Bi8Ga14HfRuO36 [P2] by r2SCANh -> net magnetic moment 0.00 μB per atom
CsNbSe2 [P6_3/mmc, hexagonal] by r2SCAN+rVV10 -> density 6.36 g/cm³, energy above competing phases 114 meV/atom, cohesive energy 4.38 eV/atom
Mg4Ge2Te3 (21-30) [P6_3/mmc, hexagonal] by r2SCAN+rVV10 -> surface energy 0.60 J/m²
Ho3Er3Ta4B20 [Cmmm], (201) surface by r2SCAN+rVV10 -> surface energy 2.84 J/m²
Cu2Cd2O5 [P4_2/m, tetragonal] by r2SCAN -> volume 11.7 Å³ per atom
LiAlSi2As4 [Pc] by derived from HSE06, and from the study of doping limits (r2SCAN, against HSE06's band edges) -> span between the two doping limits 0.73 eV
Cs6Sc8O15 [C2/m, monoclinic] by r2SCAN+rVV10 -> formation energy -3.09 eV per atom
SrAu2O2 [I4_1/amd, tetragonal] by HSE06 -> theoretical least direct gap 2.22 eV, theoretical band gap with spin-orbit coupling 1.71 eV
Mg3BSb3 (0001) [P6_3/m, hexagonal] by r2SCAN+rVV10 -> surface energy 0.45 J/m²
Ni3Pd2Si5 [P2_1/c, monoclinic] by r2SCAN -> formation energy -0.46 eV per atom
RbAlF4 [P4/mbm, tetragonal] by r2SCAN+rVV10 -> bulk modulus 57 GPa
Be2Al5Si2As9 [C2] by r2SCAN -> formation energy -0.45 eV per atom
Te15SeO48 [R-3, rhombohedral] by r2SCANh -> volume 11.3 Å³ per atom
MgAl3GeAsTe2 [P21] by HSE06 -> theoretical band gap 1.69 eV
Ba7Ca8SnO16 [Pm, monoclinic] by r2SCAN0 -> theoretical band gap 4.43 eV
SiS2F12 [R-3, rhombohedral] by r2SCAN -> electronic permittivity by r2SCAN 2.12